| crystal | case | theory | remark | result |
|---|---|---|---|---|
| amorphous InGaZnO4 (a-InGaZnO4) | O atom (bonded to 1 In, 1 Ga and 2 Zn; 3.46 Å from the defect) at an O vacancy holding one H (charge -1; as H on metal; the missing O was bonded to 2 In, 1 Ga and 1 Zn; nearest metals In at 1.6 Å, In at 2.0 Å, Zn at 2.2 Å, Ga at 3.3 Å and Ga at 3.4 Å) | HSE06 on r²SCAN geometries | such values missed their lab check; a learned potential made the glass; metals trap two of the electrons, and in HSE06 such forms are almost never as stable as charge +1 | ¹⁷O quadrupole coupling constant (C_Q) -3.99 MHz |
| amorphous 1:1:2 indium-gallium-zinc oxide | O atom (bonded to 4 In; 3.52 Å from the defect) at an O vacancy holding two H (charge +2; as one H on metal and a hydroxyl; the missing O was bonded to 2 In and 2 Zn; nearest metals Zn at 1.8 Å, In at 2.1 Å, In at 2.4 Å, Zn at 3.0 Å and Ga at 3.4 Å) | r2SCAN meta-GGA | such values missed their lab check; a learned potential made the glass | ¹⁷O quadrupole coupling constant (C_Q) -1.90 MHz; asymmetry η_Q of the quadrupole coupling tensor 0.69 |